r²SCAN+SOC predicts that the (100) surface of TaNbC2 [P4/nmm] (4.7 Å film) (remark: doubtful: it includes the strain energy of another functional's geometry) has a surface energy γ of 3.48 J m⁻².

EAM (force field) predicts that trigonal Co2Pd3Ni (11-20) [P3m1] (t_film = 5.3 Å) has a surface energy γ of 1.83 J m⁻².

DFT-PBEsol gives hexagonal Ti2PtAl3 (10-10) [P63/mmc] (t_film = 13.4 Å) a surface energy γ of 1.72 J m⁻².

GAM predicts that orthorhombic Ni5In (100) [Cmmm] (t_film = 7.3 Å) (remark: doubtful: it includes the strain energy of another functional's geometry) has a surface energy γ of 1.80 J m⁻².

hybrid DFT (HSE06) gives the (001) surface of Ca2RhF8 [C2/m] (8.5 Å film) a surface energy γ of 0.41 J m⁻².

r²SCAN+SOC predicts that hexagonal Zr4C2SbS (11-20) [P-6m2] (t_film = 6.8 Å) (remark: doubtful: it includes the strain energy of another functional's geometry) has a surface energy γ of 1.98 J m⁻².

DFT (r2SCAN) gives the (10-10) surface of Hf5MoN6 [P-62m] (9.2 Å film) a surface energy γ of 2.63 J m⁻².

hybrid DFT (HSE06) predicts that the (010) surface of Pt4Pd3 [Immm] (9.8 Å film) (remark: doubtful: it includes the strain energy of another functional's geometry) has a surface energy γ of 1.80 J m⁻².

DFT-PBEsol gives hexagonal WRh3 (10-10) [P63/mmc] (t_film = 9.4 Å) a surface energy γ of 2.83 J m⁻².

HSEsol predicts that tetragonal Sc2Au3Ag (110) [P4mm] (t_film = 9.9 Å) (remark: doubtful: it includes the strain energy of another functional's geometry) has a surface energy γ of 1.36 J m⁻².

DFT-PBEsol gives monoclinic Na2Cu2ZrS4 (001) [C2/m] (t_film = 19.5 Å) a surface energy γ of 0.32 J m⁻².

r²SCAN+SOC predicts that tetragonal Zr2PdGa (110) [P4/mmm] (t_film = 10.7 Å) has a surface energy γ of 1.58 J m⁻².

vdW-DF-C09 gives monoclinic LiInSi2O6 (001) [C2/c] (t_film = 7.6 Å) (remark: doubtful: it includes the strain energy of another functional's geometry) a surface energy γ of 1.70 J m⁻².

DFT-PBEsol gives monoclinic La2Ti2O7 (110) [C2/m] (t_film = 11.6 Å) a surface energy γ of 0.79 J m⁻².

HISS predicts that monoclinic MgHg2Te3 (010) [Cc] (t_film = 6.9 Å) (remark: doubtful: it includes the strain energy of another functional's geometry) has a surface energy γ of 0.28 J m⁻².

BEEF-vdW predicts that hexagonal TiNiSi (10-10) [P-62m] (t_film = 20.9 Å) (remark: doubtful: it includes the strain energy of another functional's geometry) has a surface energy γ of 2.64 J m⁻².

DFT-PBEsol gives the (100) surface of Pt4Ni5 [I4/mmm] (7.8 Å film) a surface energy γ of 2.49 J m⁻².

hybrid DFT (HSE06) gives orthorhombic Ir5Rh4 (010) [Immm] (t_film = 8.1 Å) (remark: doubtful: it includes the strain energy of another functional's geometry) a surface energy γ of 3.12 J m⁻².

PET-OMat-S (machine-learned potential) gives tetragonal SrPtGe3 (100) [I4mm] (t_film = 4.5 Å) a surface energy γ of 0.64 J m⁻².

DFT (r2SCAN) gives the (10-11) surface of PtPd2Te6 [R-3] (11.3 Å film) a surface energy γ of 0.57 J m⁻².

r²SCAN+SOC predicts that Cu3Au-type Pt3Sn (111) (t_film = 9.3 Å) has a surface energy γ of 1.38 J m⁻².

hybrid DFT (HSE06) gives the (110) surface of Sr4Mg5La [P4/mmm] (5.7 Å film) (remark: doubtful: it includes the strain energy of another functional's geometry) a surface energy γ of 0.51 J m⁻².

hybrid DFT (HSE06) gives monoclinic PdAuBi4 (010) [P21/c] (t_film = 10.2 Å) (remark: doubtful: it includes the strain energy of another functional's geometry) a surface energy γ of 0.29 J m⁻².

DFT (r2SCAN) gives cubic ScPdNiGa (110) [F-43m] (t_film = 4.3 Å) a surface energy γ of 1.26 J m⁻².

vdW-DF-C09 gives monoclinic Zr4ZnIn (110) [C2/m] (t_film = 14.5 Å) (remark: doubtful: it includes the strain energy of another functional's geometry) a surface energy γ of 1.91 J m⁻².

r²SCAN+SOC gives tetragonal Hf2Ru (101) [P4/mmm] (t_film = 12.3 Å) (remark: doubtful: it includes the strain energy of another functional's geometry) a surface energy γ of 2.41 J m⁻².

PET-OMat-S (machine-learned potential) predicts that the (101) surface of FeIn2Se4 [I-42m] (5.1 Å film) has a surface energy γ of 0.22 J m⁻².

r²SCAN+SOC predicts that tetragonal Zr4GeSi (101) [P4/mcc] (t_film = 4.1 Å) (remark: doubtful: it includes the strain energy of another functional's geometry) has a surface energy γ of 1.98 J m⁻².

r²SCAN+SOC predicts that orthorhombic Hf3SiC (110) [Cmcm] (t_film = 13.0 Å) (remark: doubtful: it includes the strain energy of another functional's geometry) has a surface energy γ of 2.57 J m⁻².

PBEsol+D3(BJ) predicts that the (001) surface of MgLa2 [Cmcm] (14.3 Å film) (remark: doubtful: it includes the strain energy of another functional's geometry) has a surface energy γ of 1.12 J m⁻².

DFT-PBEsol gives cubic RuPtZnAl (110) [F-43m] (t_film = 4.2 Å) a surface energy γ of 2.16 J m⁻².

DFT-PBEsol gives tetragonal Hf3Mn2Ag (110) [P4/mmm] (t_film = 4.4 Å) a surface energy γ of 1.98 J m⁻².